When a recoiling Ga atom in GaSb (F-43m) (bonded to 4 Sb, 144-atom cell at 0 K, kicked about 3° off [111], 3° from pointing at a bonded neighbour, on a line that passes 0.1 Å from the Sb atom 2.6 Å ahead, one trajectory after a recoil of 14.3 eV) is calculated with HSE06 on r2SCAN geometries (remark: not checked against measurements), the excess energy of the relaxed damaged cell over the undamaged cell is 4.66 eV.
When the Al recoil in AlN (P6_3mc) (wurtzite, coordinated by 4 N, 192-atom supercell at 0 K, recoil direction about 3° from [000-1] and 69° from the direction to a bonded neighbor, impact parameter 0.2 Å with the N atom 3.1 Å ahead, single trajectory at a recoil energy of 106 eV) is calculated with DFT-r2SCAN (remark: not checked against measurements), the excess energy of the relaxed damaged cell over the undamaged cell is 11.96 eV.
When the In recoil in InGaAs2 (CuAu-ordered zinc-blende lattice, recoiling atom coordinated by 4 As, 144-atom supercell at 0 K, launched along [0.59 -0.24 1] (47° from the nearest bonded neighbour), 1.1 Å impact parameter on the As atom 4.7 Å ahead) is calculated with r2SCAN molecular dynamics (remark: not checked against measurements), the stored energy of the relaxed damage for a recoil energy of 13.1 eV is 3.86 eV and the stored energy of the relaxed damage for a recoil energy of 14.3 eV is 4.80 eV.
When the N recoil in GaN (P6_3mc) (B4 (wurtzite) structure, knock-on atom with 4 bonds to Ga, 192-atom box at 0 K, impulse tilted about 3° from one bond and directed towards its other end, 3° from aiming at a first neighbour, at 71° to the c axis, Ga atom at forward distance 1.9 Å and lateral offset 0.1 Å, one simulation with 29.7 eV initial kinetic energy) is calculated with HSE06 on r2SCAN geometries (remark: not checked against measurements), the excess energy of the relaxed damaged cell over the undamaged cell is 8.01 eV.